Calculated properties

LAK on r2SCAN geometries run on amorphous Ga-Zn oxide (Ga:Zn = 5:1), O atom (bonded to 2 Ga and 1 Zn; 3.22 Å from the defect) at an O vacancy (charge 0; the missing O was bonded to 2 Ga and 2 Zn; nearest metals Ga at 1.5 Å, Ga at 1.7 Å, Zn at 2.5 Å, Zn at 2.6 Å and Ga at 3.3 Å) (remark: such values missed their lab check; a learned potential made the glass) finished: electric quadrupole coupling constant C_Q of the O-17 nucleus = 4.93 MHz
RPBE run on N at the coincidence interface of Mo(110) with N-terminated TiN(111), one solute atom per 0.98 nm², matched at 14:13 surface cells, rotated by 0.8°, TiN strained by 0.2% and -2.7% (remark: not checked against measurements; an idealized interface, with no sites tried inside the TiN) finished: segregation energy at the most stable site, relative to an interstitial site in bulk Mo (negative = favorable segregation) = -1.60 eV
r2SCAN+rVV10 run on NH2 on unpassivated InP(110), intact molecule, surface coverage 0.68 nm^-2 (remark: this method missed its lab check) finished: adsorption energy (negative if bound) = -1.69 eV
transition-state theory on optB88-vdW//r2SCAN+rVV10 run on amorphous HfO2 with 6.7 OH per 100 Å² of surface, reaction [C6H6N]* + HfCl4 → Cl* + [C6H6N]HfCl3 at a full inhibitor layer of aniline (bound by aniline + OH* → C6H6N* + H2O; 4.2 per nm²), surface cell area 1.19 nm², p = 10 Pa (remark: not checked against measurements; from a constrained structure, not a true saddle; one patch of a glass that a learned potential made; with estimated vibrations) finished: lg(r_net / s⁻¹) per site, competing pathways excluded, T = 150 °C = -8.3, lg(r_net / s⁻¹) per site, competing pathways excluded, T = 250 °C = -7.2, lg(r_net / s⁻¹) per site, competing pathways excluded, T = 350 °C = -6.3
scalar-relativistic CCSD(T) run on an isolated pair of neutral Ca and Kr atoms, lowest electronic state found, spin-unrestricted (remark: less sure, as one determinant describes the pair poorly; unlike r2SCAN's) finished: twice the total spin projection (2S_z) at 1.1 Å = 2
binary-encounter-Bethe (BEB) theory on Hartree-Fock orbitals with an ωB97M-V threshold run on gaseous Hf(SH)3, name: tris(sulfanyl)hafnium (remark: not checked against measurements; Hartree-Fock's electronic state may differ from DFT's) finished: total electron-impact ionization cross section at 8 eV = 0.105 Å², total electron-impact ionization cross section at 10 eV = 0.422 Å², total electron-impact ionization cross section at 12 eV = 1.38 Å², total electron-impact ionization cross section at 15 eV = 3.95 Å², total electron-impact ionization cross section at 20 eV = 8.16 Å², total electron-impact ionization cross section at 30 eV = 12.9 Å²
PBE0-D3(BJ)/SMD//B3LYP-D4 with no outer waters run on [Zr(HPO4)(OH)2(H2O)3](aq) + H3PO4 ⇌ [Zr(HPO4)(H2PO4)(OH)(H2O)4](aq), ligand, in any protonation state: phosphate (remark: not checked against measurements, and ωB97M-V/SMD's mean absolute error on binding constants is 8.1 log units) finished: log K at 25 °C = 8.1
r2SCAN-D4//ωB97X-D3(BJ) run on reaction SnH3(CF3)(g) + e⁻ → SnH3(g) + CF3⁻(g) (remark: not checked against measurements) finished: reaction threshold energy from thermochemistry at 0 K = 1.09 eV
harmonic transition-state theory on RPBE//rev-vdW-DF2 run on the reaction CH3NH* → CH3* + NH* on W(110) finished: log10 of the forward rate coefficient in s⁻¹ at 200 °C = -0.2, log10 of the forward rate coefficient in s⁻¹ at 300 °C = 2.2, log10 of the forward rate coefficient in s⁻¹ at 400 °C = 3.9, log10 kb (s⁻¹ per site, unit coverages) at 300 °C = -9.4
ωB97X-D3(BJ) run on gaseous MoCl5⁻, triplet, anion of: molybdenum pentachloride finished: shortest center-to-ligand Mo-Cl distance = 2.263 Å, center-to-ligand d_max(Mo–Cl) = 2.380 Å, minimum Cl-Mo-Cl angle = 90 degrees, largest Cl–Mo–Cl bond angle = 180 degrees
HISS run on alpha-quartz SiO2 (P3_221), substitutional mercury on the silicon site, total spin moment of 1 μB in the -1 charge state and 0 μB in the -2 charge state, with a metastable structure in the -1 charge state (remark: one vibration describes it poorly; such values missed their lab check) finished: mean number of phonons emitted (Huang–Rhys factor) on relaxing in charge state -1 from the charge -2 geometry = 48, effective vibrational energy ħΩ of the charge -1 state along the -1/-2 configuration coordinate = 16 meV, mean number of phonons emitted (Huang–Rhys factor) on relaxing in charge state -2 from the charge -1 geometry = 52, effective vibrational energy ħΩ of the charge -2 state along the -1/-2 configuration coordinate = 19 meV, PL band width W(0 K) for electron capture by the -1 state = 0.54 eV, emission linewidth at 0 K for hole capture by the -2 charge state = 0.52 eV
r2SCAN ΔSCF on r2SCAN+rVV10 geometries run on bare Si(100), with buckled dimers (p(2×2)), C atom (bonded to H, 2 C and Zr; one of 5 alike) of intact adsorbed ZrCp(NMe2)3, coverage 0.85 per nm² (remark: not checked against measurements; partly dissociated, with a bond stretched by over 18%; less sure, as electrons probably drifted into a level that the hole pulls down) finished: core-level C 1s binding-energy shift (relative to C bonded to H, 2 C and Zr in gaseous ZrCp(NMe2)3) = 0.50 eV, final-state (screening) part of the C 1s shift (relative to C bonded to H, 2 C and Zr in gaseous ZrCp(NMe2)3) = -1.44 eV
harmonic transition-state theory on r2SCAN+rVV10//rev-vdW-DF2 run on surface step CHCHCHC* ⟶ CHCHCH* + C* on the silicon-terminated (112) facet of tetragonal MoSi2 (remark: the same calculation in rev-vdW-DF2 missed its lab check on barriers) finished: log10 of the forward rate coefficient in s⁻¹ at 200 °C = -7.2, log10 of the forward rate coefficient in s⁻¹ at 300 °C = -3.6, log10 of the forward rate coefficient in s⁻¹ at 400 °C = -1.2
DD-RSH-CAM run on YAG (Y3Al5O12) (Ia-3d), W on Al's site, on the 16a site with 6 O neighbours at a mean 1.92 Å finished: max. stable charge state q = 3 e
HSE06 on r2SCAN geometries run on InGaZnO4 (amorphous), In atom (bonded to 4 O and 1 H; to 4 O without the defect; 2.16 Å from the defect) at an O vacancy holding one H (charge -1; as H on metal; the missing O was bonded to 2 In and 1 Ga; nearest metals In at 1.9 Å, In at 2.5 Å, Ga at 3.1 Å, Ga at 3.7 Å and Ga at 3.8 Å) (remark: such values missed their lab check, which had only other elements; a learned potential made the glass; it may ionize in a larger cell; metals trap two of the electrons, and in HSE06 such forms are almost never as stable as charge +1) finished: nuclear quadrupole interaction constant C_Q(¹¹⁵In) = 327 MHz
transition-state theory on r2SCAN+rVV10 run on bare TiN(100) slab, bis(cyclopentadienyl)dimethylhafnium adsorbed, cell footprint 1.16 nm² (remark: not checked against measurements) finished: Arrhenius desorption activation energy of the intact molecule at 250 °C = 0.90 eV, log10(A_des / s⁻¹) for molecular desorption at 250 °C = 18.1, log10 of the rate constant for non-dissociative desorption in s⁻¹ at 150 °C = 7.4, log10 of the rate constant for non-dissociative desorption in s⁻¹ at 250 °C = 9.5, log10 of the rate constant for non-dissociative desorption in s⁻¹ at 350 °C = 10.8, log10 of the rate constant for non-dissociative desorption in s⁻¹ at 450 °C = 11.8
ωB97M-V//ωB97X-D3(BJ) run on the gas-phase dissociation SiCl3⁻ → SiCl2 + Cl⁻ (remark: not checked against measurements) finished: energy change on dissociation at 0 K = 2.14 eV
optB88-vdW//rev-vdW-DF2 run on cyclopentadienyl on the Pt(111) surface, 1.29 nm² of surface per periodic cell (remark: not checked against measurements; at best metastable in rev-vdW-DF2; a forced packing, past saturation) finished: mean formation energy per adsorbate at 3.9 per nm², against CH4(g) and H2(g) = 5.18 eV
ωB97M-V/SMD//B3LYP-D4 with no outer waters run on the aqueous equilibrium [Ga(C2H3N3)(H2O)5]³⁺ + C2H3N3 ⇌ [Ga(C2H3N3)2(H2O)4]³⁺ + H2O, ligand, in any protonation state: 1,2,4-triazole (remark: this method missed its lab check; the method's mean absolute error on like measurements is 8.1 log units) finished: lg K for complex formation at 25 °C = 2.7, standard-state reaction Gibbs free energy (25 °C) = -15.2 kJ/mol
ωB97M-V//ωB97X-D3(BJ) run on gas-phase elimination of the O2CH⁻ anion from Ru(O2CH)2⁻ to leave Ru(O2CH) (remark: not checked against measurements; a ground state's spin is unsure) finished: energy change on dissociation at 0 K = 2.42 eV
HSE06 run on rutile SnO2 (P42/mnm), Ti on Sn's site, in its lowest form at each charge (remark: not checked against measurements) finished: V_rel (q = 0) = -5.1 Å^3, strain derivative of the formation energy in charge state 0 under tensile biaxial strain in the (001) plane = 57 meV/%, formation energy change per unit tensile strain under [100] uniaxial stress, defect charge 0 = 12 meV/%
B2GP-PLYP-D3(BJ)//ωB97X-D3(BJ) run on gaseous FeI2(CO)3, name: tricarbonyldiiodoiron (remark: not checked against measurements; a ground state's spin is unsure; lacks the spin-orbit correction) finished: adiabatic ionization energy (rearranged cation) = 8.65 eV
ωB97M-V//ωB97X-D3(BJ) run on gas-phase ion-pair formation e⁻ + Hdmamp → (CH3)2NCHC(CH3)2OH⁺ + H⁻ + e⁻, parent molecule: 1-dimethylamino-2-methyl-2-propanol (remark: not checked against measurements) finished: reaction threshold energy from thermochemistry at 0 K = 8.28 eV
transition-state theory on rev-vdW-DF2 with r2SCAN+rVV10's prefactor run on a single Cu adatom on bare InAs(110) (remark: the same calculation in r2SCAN+rVV10 missed its lab check on barriers; the adatom is metastable, as it's lower once it enters or rearranges the surface) finished: hop frequency per pathway in the second easiest direction at 25 °C = 0.0057 s⁻¹, hop frequency per pathway in the second easiest direction at 100 °C = 4.7 s⁻¹, hop frequency per pathway in the second easiest direction at 250 °C = 9800 s⁻¹, hop frequency per pathway in the second easiest direction at 400 °C = 680000 s⁻¹